DFT results

## orthorhombic Ge1 Pd3 Sr1 (space group Imma)
r2SCAN+rVV10 results
density of states within about 0.2 eV of the Fermi energy: 0.399 states/eV per atom

## tetragonal Al2 La1 Pt4 (space group I4/mmm)
DFT-PBEsol results
V/N: 17.1 Å3/atom

## tetragonal Al2 Au1 Cu1 S4 (space group I-4), at 2 GPa
MVS results
electron band mass: 0.25 m_0

## CdSn2Se2Te (space group I4/mmm)
WC results
density of states within about 0.2 eV of the Fermi energy: 0.227 states/eV per atom

## orthorhombic Al12 Nb1 Ti1 W2 (space group Pmmm)
TM results
density of states within about 0.4 eV of the Fermi energy: 0.347 states/eV per atom

## NaAu3ZrTe4 (space group Ima2)
vdW-DF3-opt2 results
V/N: 30.4 Å3/atom

## chalcopyrite silver gallium telluride, +1% uniaxial strain along [110]
hybrid DFT (HSE06) results
unit cell dimension a: 6.407 Å
unit-cell edge length c: 12.07 Å
D_calc: 5.803 g/cm^3
⟨dNN⟩: 2.681 Å
shortest bond length from Te to its first coordination sphere: 2.642 Å
largest Te–ligand distance in the first coordination shell: 2.807 Å
experiment: unstrained AgGaTe2 (chalcopyrite, I-42d): a = 6.288, c = 11.949 Å, density = 5.96 g/cm³

## rhombohedral Cr2 Ni1 O6 Sc1 (space group R3), -2.4% uniaxial strain along [11-20]
DFT (r2SCAN) results
V/N: 9.9 Å3/atom